compound & space group & case & theory & nearest-neighbor B–P distance [angstrom] & spring constant for stretching between boron and the closest phosphorus atom [eV/Å²] & nearest-neighbor B–In distance [angstrom] & spring constant for stretching between boron and the closest indium atom [eV/Å²] & d(B–In) for the 2nd–4th nearest In atoms [angstrom] & bond-stretching force constant between boron and each of its 2nd to 4th closest indium atoms [eV/Å²] \\
\hline
zinc-blende indium monophosphide & F-43m & $\mathrm{B_{i}}$ defect, charge state +1 & PBEsol & 1.75 & 26.1 & 2.27 & 8.3 & 2.92 & 0.3 \\